Simulation summary

With r2SCAN meta-GGA, we obtain for PtRh4Ti5(101) surface (P4/mmm) (d_slab = 5.7 Å) a surface energy of 2.29 J/m2.

Calculations on an Al-on-Mo substitution (Al_{Mo}) in Ga2Mo2C (P63/mmc) (dopant: Al, 25%) with DFT (PBEsol) yield a density of states within about 0.4 eV of the Fermi level of 0.383 states/eV per atom.